First-principles data

We ran DD-RSH-CAM on tetragonal vanadyl arsenate (VAsO5) (P4/nmm) (in the VPO5 lattice) and found that its theoretical band gap is 5.2 eV.
When monoclinic Ba3Sr2CaPd3Ag3 (C2) ((100) in-plane biaxial strain of +2%) is calculated with r²SCAN+rVV10, the theoretical band gap is 0.0 eV.
We ran HSE06 on monoclinic LiBi3O8 (lithium bismuth oxide) (C2/m) (remark: doubtful) and found that its theoretical band gap is 0.9 eV.
We ran evGW0@r²SCAN on trigonal Bi2SiN2O2 (P-3m1) (in the Bi2CN2O2 lattice) and found that its theoretical band gap is 1.2 eV.
When Y4RuNi3 (I4/mmm) is calculated with HSE06, the theoretical band gap is 0.0 eV.
When trigonal Mo2TiS6 (molybdenum titanium sulfide) (P-31m) (in the Hf2TiS6 lattice) is calculated with HSE06, the theoretical band gap is 0.0 eV.
When orthorhombic C2F3N (Cmc21) (P = 3 GPa) is calculated with GW (G0W0 from HSE06), the theoretical band gap is 12.4 eV.
We ran r²SCAN0 on trigonal In3Ga2BSb6 (P3m1) (remark: doubtful: the run may have ended in a false, metastable or unconverged electronic or spin state) and found that its theoretical band gap is 0.5 eV.